First-principles data

| compound | system | method | mean Bader charge of Ba [e] | mean Bader charge of Hf [e] | mean Bader charge of O [e] |
|---|---|---|---|---|---|
| vacancy-compensated Ba-doped Pca2₁ HfO<sub>2</sub>, Ba on 6.25% of cation sites and vacancies on 3.12% of O sites | epitaxially strained to the (001) plane of the polar phase at +2% biaxial strain, in its own lowest-energy orientation, single Hf<sub>30</sub>Ba<sub>2</sub>O<sub>62</sub> SQS | r2SCAN+rVV10 | 1.54 | 2.72 | -1.36 |